Computed values

At the HSEsol level, a 2D sheet of ordered Sn$_{0.5}$Ge$_{0.5}$Se shows a theoretical band gap of 1.23 eV.
At the PBE+U level, Fe$_{5}$O$_{2}$F$_{8}$ (P2$_{1}$, monoclinic) shows a net magnetization of 0.00 μB/atom.